{"compound": "an In vacancy with added 3 H near the interface of amorphous HfO2 on amorphous In3GaZn2O8", "system": "3.2 Å into the amorphous In3GaZn2O8 from interface 1", "method": "DFT-HSE06", "remark": "one site in one model", "net spin moment (charge state +2) [μB]": 0.00}
{"compound": "bulk monoclinic (P21/c) ZrO2", "system": "clamped to the polar phase's lattice in its (001) plane, twofold axis a along the polar phase's long axis", "method": "LDA on r²SCAN+rVV10 geometries", "remark": "not checked against measurements", "energy relative to the polar phase at that lattice [meV per formula unit]": -37}
{"compound": "B at the bcc Mo Σ13 (431)[-111] symmetric tilt boundary", "system": "1 solute atom per 1.01 nm²", "method": "DFT-r2SCAN", "remark": "only its sign was checked against measurements", "Rice-Wang change in the work of separation per solute atom (negative if embrittling) (solute at its most stable site on either fracture surface) [eV]": 0.32, "change in the work of separation per area (solute at its most stable site on either fracture surface) [J/m²]": 0.05}
{"compound": "non-crystalline In-Zn oxide of metal composition In:Zn = 1:1", "system": "O atom (bonded to 1 In and 3 Zn; 2.78 Å from the defect) at interstitial H (charge -1; as a hydroxyl; nearest metals Zn at 2.4 Å, Zn at 2.5 Å, In at 2.5 Å, In at 2.6 Å and In at 2.7 Å)", "method": "DFT-r2SCAN", "remark": "such values missed their lab check; a learned potential made the glass; it may ionize in a larger cell; metals trap two of the electrons, and in HSE06 such forms are almost never as stable as charge +1; includes a lasting rearrangement of the glass; the sign means little, as η is near 1", "quadrupole coupling C_Q of ¹⁷O [MHz]": 2.99, "field-gradient asymmetry η": 0.91}
{"compound": "Mo(C6H6)2 adsorbate on non-crystalline SiO2 with an areal density of 4.1 Si-CH3 groups per nm²", "system": "adsorbed as the whole molecule, 0.69 per square nanometre", "method": "r²SCAN+rVV10", "remark": "one small patch, and a learned potential made the glass", "net Bader charge on the adsorbate [e]": 0.02, "vacuum level shift on adsorption [eV]": -0.03}
{"compound": "a-HfO2 with a surface OH coverage of 6.7 per nm²", "system": "reaction [C6H6N]* + Hf(MeCp)2Me2 → Me* + [C6H6N]Hf(MeCp)2Me (Hf(MeCp)2Me2 = dimethylbis(methylcyclopentadienyl)hafnium) at a full inhibitor layer of aniline (bound by aniline + OH* → C6H6N* + H2O; 4.2 per nm²), 1.19 nm² periodic slab model", "method": "r²SCAN+rVV10", "remark": "not checked against measurements; a higher saddle may lie on the way; from a constrained structure, not a true saddle; one patch of a glass that a learned potential made", "transition-state energy (relative to the separated reactants) [eV]": 1.58}
{"compound": "CHCHCO adsorbate on Rh(111)", "method": "RPBE//rev-vdW-DF2", "remark": "the same calculation in rev-vdW-DF2 missed its lab check", "formation energy (against CH4(g), H2O(g) and H2(g)) [eV]": 4.66}
{"compound": "Os2Al3", "space_group": "I4/mmm", "method": "RPBE + Boltzmann transport", "remark": "the same calculation in r2SCAN missed its lab check", "phonon-limited resistivity at 295 K (along a) [μΩ cm]": 11.4, "phonon-limited resistivity at 295 K (along c) [μΩ cm]": 49.3, "phonon-limited resistivity at 295 K (averaged over directions) [μΩ cm]": 15.3}
{"compound": "an isolated pair of neutral Mg and Si atoms", "system": "lowest electronic state found, classical scattering by the repulsive part of the potential, by centre-of-mass energy", "method": "scalar-relativistic Hartree-Fock", "remark": "not checked against measurements", "momentum-transfer cross section (at 100 eV) [Å²]": 2.57, "momentum-transfer cross section (at 300 eV) [Å²]": 1.38, "momentum-transfer cross section (at 1000 eV) [Å²]": 0.607, "momentum-transfer cross section (at 3000 eV) [Å²]": 0.238}
{"compound": "a-Si3N4 slab terminated by NH2 (4.3 nm⁻²) and NH (4.3 nm⁻²)", "system": "reaction N-H* + MoCl5 → N-MoCl4* + HCl, 1.16 nm² periodic slab model", "method": "HSE06-D3(BJ)//r²SCAN+rVV10", "remark": "not checked against measurements; its edge-sharing tetrahedra may be unusually reactive; one patch of a glass that a learned potential made; the adsorbed by-product has given its proton to another atom; the slab has a lower form", "reaction energy (from the separated reactants to the adsorbed products) [eV]": -1.39, "desorption energy of the gaseous product [eV]": 0.50}
{"compound": "intermetallic OsAl", "space_group": "Pm-3m, No. 221", "system": "Os vacancy (V_Os)", "method": "RPBE + transition-state theory with r²SCAN vibrations", "remark": "the same calculation in r2SCAN missed its lab check on diffusion in compounds; uses lower magnetic states in which it wasn't relaxed", "log10 of the defect's own diffusion coefficient in cm²/s at 300 °C": -26.4}
{"compound": "calcium rhodium boride (Ca2Rh5B4)", "space_group": "Fmmm, No. 69", "system": "crystal structure from r²SCAN, cell edges a, b, c in order of increasing length", "method": "LAK + Boltzmann transport with a constant mean free path", "remark": "not checked against measurements", "transverse orbital magnetoresistance Δρ/ρ (averaged over three axes, with field times mean free path at 100 T nm) [%]": 1.5, "transverse orbital magnetoresistance Δρ/ρ (averaged over three axes, with field times mean free path at 1000 T nm) [%]": 38, "longitudinal orbital magnetoresistance Δρ/ρ (averaged over three axes, with field times mean free path at 100 T nm) [%]": 0.85, "longitudinal orbital magnetoresistance Δρ/ρ (averaged over three axes, with field times mean free path at 1000 T nm) [%]": 19}
{"compound": "GaN(10-10) surface with each top-layer Ga capped by one OH and each top-layer N by one H", "system": "band of the bend of NH bonded to three Ga (the lower in wavenumber of 2 such; 2 modes per cell), slab model with a cell area of 1.0 nm²", "method": "r²SCAN+rVV10", "remark": "not checked against measurements", "infrared intensity (per cell, field normal to the surface) [km/mol]": 0.1}
{"compound": "gas-phase reaction TiI4 → TiI3 + I", "method": "a collision-limit estimate on r²SCAN-D4//PBE0-D3(BJ) with Lindemann falloff", "remark": "not checked against measurements", "log10 of an upper bound on the rate constant in s⁻¹ (300 °C, in 100 Pa of N2)": -7.9}
{"compound": "CNTi2", "space_group": "I4_1/amd, No. 141", "system": "H at a vacancy trap on the Ti sublattice, H coordinated by 1 C", "method": "DFT-r2SCAN", "Bader charge of H [e]": 0.16, "Bader volume of H [Å³]": 3.2}
{"compound": "amorphous indium gallium zinc oxide with an atomic ratio of In:Ga:Zn = 1:3:2", "system": "Ga atom (bonded to 4 O; 3.52 Å from the defect) at an O vacancy (charge +2; the missing O was bonded to 2 In and 1 Zn; nearest metals In at 2.2 Å, In at 2.5 Å, Zn at 2.7 Å, Ga at 3.4 Å and Ga at 3.5 Å)", "method": "DFT-r2SCAN", "remark": "such values missed their lab check; a learned potential made the glass; includes a lasting rearrangement of the glass", "quadrupole coupling C_Q of ⁷¹Ga [MHz]": 38.1, "field-gradient asymmetry η": 0.24}
{"compound": "amorphous InGaZnO4", "system": "In atom (neighbours O at 2.07, 2.11, 2.14, 2.17 and 2.20 Å; nearest metal Zn at 3.06 Å; 2.31 Å from the defect) at an O vacancy (charge +2; the missing O was bonded to 2 In, 1 Ga and 1 Zn; nearest metals In at 2.3 Å, Zn at 2.4 Å, In at 2.5 Å, Ga at 2.8 Å and Zn at 3.3 Å)", "method": "HSE06 on r²SCAN geometries", "remark": "such values missed their lab check, which had only other elements; a learned potential made the glass", "quadrupole coupling C_Q of ¹¹⁵In [MHz]": 166, "field-gradient asymmetry η": 0.17}
{"compound": "one added water molecule (whole or as two hydroxyls) in amorphous Ga-Zn oxide (Ga:Zn = 1:1)", "system": "at a site beside a void where it rests at charge 0 as two hydroxyls, with O bonded to Zn at 2.10 Å, Zn at 2.16 Å, Ga at 2.16 Å, and O bonded to Ga at 1.88 Å, Zn at 2.17 Å, Zn at 2.44 Å, Fermi level at the conduction band minimum, against water vapour", "method": "DFT-HSE06", "remark": "a learned potential made the glass; not checked against measurements, and a related check on crystals missed; without dispersion; one site in one model", "formation energy (charge 0) [eV]": -0.86}
{"compound": "[Ga(H2PO4)(H2O)5]²⁺(aq)", "system": "octahedral, singlet, ligand bound by 1 phosphoryl O, protonated at phosphoryl O ×2; ligand, in any protonation state: phosphate", "method": "B3LYP-D4/C-PCM with no outer waters", "O-H bond length of the most positive H [Å]": 0.974, "zero-point energy [kJ/mol]": 433.7, "coordination number of Ga": 6}
{"compound": "tungsten–lead neutral-atom pair in isolation", "system": "most stable electronic state found, E = 0 for the dissociated atoms", "method": "scalar-relativistic MP2", "remark": "not checked against measurements; lacks spin-orbit coupling, which matters here", "interaction energy (2.2 Å apart) [eV]": -0.496, "interaction energy (2.4 Å apart) [eV]": -1.236, "interaction energy (2.6 Å apart) [eV]": -1.658}
{"compound": "*CH2C(NH)NH2 → *CH2C(N)NH2 + *H on the Ni/Si-terminated NiSi(111) facet", "method": "harmonic transition-state theory on optB88-vdW//rev-vdW-DF2", "remark": "the same calculation in rev-vdW-DF2 missed its lab check on barriers", "log10 of the forward rate constant in s⁻¹ (200 °C)": 3.2, "log10 of the forward rate constant in s⁻¹ (300 °C)": 5.0, "log10 of the forward rate constant in s⁻¹ (400 °C)": 6.2, "log10 of the backward rate constant in s⁻¹ (300 °C, per site at unit coverages)": -0.5}
{"compound": "gaseous Ni(CO)3(SMe2)", "system": "name: tricarbonyl(dimethyl sulfide)nickel", "method": "ωB97M-V without VV10//ωB97X-D3(BJ)", "dipole moment [D]": 3.82}
{"compound": "Zn-doped monoclinic ZrO2 (P21/c) with Zn on 6.25% of cation sites and charge-compensating vacancies on 3.12% of O sites", "system": "fully relaxed Zr30Zn2O62 supercell, one special quasi-random structure", "method": "DFT-PBEsol", "remark": "not checked against measurements", "energy relative to the polar Pca21 phase [meV per formula unit]": -52.1}
{"compound": "aqueous cleavage of the Si-As bond of SiH2(OH)-AsH2 (a cluster model of arsenic-doped silicon) by HF2⁻", "system": "3 additional explicit water molecules, 1 M etchant, associative mechanism", "method": "ωB97M-V/SMD//B3LYP-D4", "remark": "this method missed its lab check", "Gibbs energy of the reactant complex relative to the separated reactants (25 °C) [kJ/mol]": 22.5, "Gibbs energy of the first transition state relative to the separated reactants (Si-F forms, 25 °C) [kJ/mol]": 43.8, "Gibbs energy of the intermediate relative to the separated reactants (adduct, 25 °C) [kJ/mol]": 32.7, "Gibbs energy of the second transition state relative to the separated reactants (Si-As breaks and H transfer, 25 °C) [kJ/mol]": 34.2, "Gibbs energy of the product complex relative to the separated reactants (25 °C) [kJ/mol]": -78.8}